* orthorhombic Cs2SnBr3ClI2 (space group Fmm2, #42): DFT (PBEsol) (remark: doubtful) mean electronic dielectric constant ε∞ 4.003, n∞ (orientational average) 2.001
* triclinic Au4Se4IBr3 (space group P1, #1): HLE16 (remark: doubtful) mean electronic dielectric constant ε∞ 8.792, n∞ (orientational average) 2.965
* Zn3CdSSeTe2 (space group Cm): DFT (PBEsol) (remark: doubtful) mean electronic dielectric constant ε∞ 8.242, n∞ (orientational average) 2.871
* tetragonal Hf3SiO8 (space group I-42m, #121): r2SCAN+D3(BJ) mean electronic dielectric constant ε∞ 4.353, n∞ (orientational average) 2.086, signed birefringence (nε − nω) -0.061
* rhombohedral RbK2Cu3As2 (space group R-3m, #166): r2SCAN+D4 mean electronic dielectric constant ε∞ 7.064, n∞ (orientational average) 2.658
* Ca2Ti2SnSiO10 (space group C2): DFT (PBEsol) mean electronic dielectric constant ε∞ 4.743, n∞ (orientational average) 2.178
* trigonal BaInO6I (space group P312, #149): DFT (LDA) mean electronic dielectric constant ε∞ 3.425, n∞ (orientational average) 1.851, signed birefringence (nε − nω) -0.125
* tetragonal RbKNa2Se2 (space group P4mm, #99): DFT (PBEsol) mean electronic dielectric constant ε∞ 3.990, n∞ (orientational average) 1.998, signed birefringence (nε − nω) -0.009
* monoclinic La3Tl3Se2STe3 (space group Cm, #8): DFT (PBEsol) mean electronic dielectric constant ε∞ 9.002, n∞ (orientational average) 3.000
* orthorhombic BaTiO3 (space group Amm2, #38), applied [100]–[001] shear of +1.12%: AM05+U mean electronic dielectric constant ε∞ 5.427, n∞ (orientational average) 2.329; vs measured: unstrained BaTiO3 (P4mm): electronic permittivity 5.8 (from n squared); unstrained BaTiO3 (orthorhombic, Amm2): refractive index 2.395 (at 589 nm, least principal value)
* ScAg3As2O8 (space group C2/m), +1% uniaxial strain along [010]: DFT (r2SCAN) mean electronic dielectric constant ε∞ 4.076, n∞ (orientational average) 2.019
* monoclinic Mg4BiAsN6 (space group Cm, #8), cell parameters taken from Mg4BiSbN6: DFT (PBEsol) (remark: doubtful) mean electronic dielectric constant ε∞ 6.399, n∞ (orientational average) 2.530
* tetragonal HgZn4S5 (space group I-4, #82), +1.6% (001) biaxial strain, out-of-plane dimension fixed: DFT (PBEsol) (remark: doubtful) mean electronic dielectric constant ε∞ 6.824, n∞ (orientational average) 2.612
* tetragonal AgBS2 (space group I-42d, #122): r2SCAN+D4 mean electronic dielectric constant ε∞ 7.076, n∞ (orientational average) 2.660, signed birefringence (nε − nω) -0.127
* cubic ScRhZn4 (space group F-43m, #216): DFT (r2SCAN) (remark: doubtful) mean electronic dielectric constant ε∞ 27.27, n∞ (orientational average) 5.222
* YAlN2 (space group P2/m): DFT (PBEsol) (remark: doubtful) mean electronic dielectric constant ε∞ 8.245, n∞ (orientational average) 2.871